DFT results

- C$_{18}$H$_{14}$O$_{2}$S$_{2}$ (#2), 4 GPa: HSEsol (remark: doubtful) hole mass (harmonic mean over directions) 1.218 m_e
- HCl (Pnma), at 6 GPa: DFT (LDA) hole mass (harmonic mean over directions) 0.861 m_e
- Cs$_{3}$MoO$_{3}$H$_{3}$ (#146), at the lattice parameters of Cs$_{3}$MoO$_{3}$F$_{3}$: DFT (PBEsol) (remark: doubtful) hole mass (harmonic mean over directions) 8.809 m_e
- C$_{4}$H$_{5}$BrN$_{2}$O (#2): rVV10 hole mass (harmonic mean over directions) 3.110 m_e
- Cs2NaLi2Br5 (P1), -1.5% uniaxial strain along [100]: DFT (PBEsol) hole mass (harmonic mean over directions) 1.782 m_e, energy relative to the unstrained cell 0.356 meV/atom, uniaxial stress, positive in tension -0.226 GPa
- Cs$_{2}$TiCl$_{4}$IBr (#107): BEEF-vdW hole mass (harmonic mean over directions) 1.092 m_e
- C$_{7}$H$_{8}$O$_{2}$Te (#2), 1 GPa: HISS+SOC (remark: doubtful) hole mass (harmonic mean over directions) 1.716 m_e
- ZrSiSe$_{4}$ (#141): DFT (r2SCAN) hole mass (harmonic mean over directions) 0.862 m_e, shear modulus (Hill average) 34.39 GPa, Young's modulus (Hill average) 88.90 GPa, elastic constant C11 115.1 GPa, elastic constant C12 25.92 GPa
- Mg$_{2}$SnO$_{4}$ (#12): DFT (PBEsol) (remark: doubtful) hole mass (harmonic mean over directions) 2.880 m_e
- GeSbF$_{5}$ (#1): rev-vdW-DF2 (remark: doubtful) hole mass (harmonic mean over directions) 4.989 m_e
- C$_{34}$H$_{16}$ (#14): r²SCAN+rVV10 hole mass (harmonic mean over directions) 2.478 m_e
- Li$_{3}$MoO$_{3}$Cl$_{3}$ (#146): DFT (r2SCAN) (remark: doubtful) hole mass (harmonic mean over directions) 0.999 m_e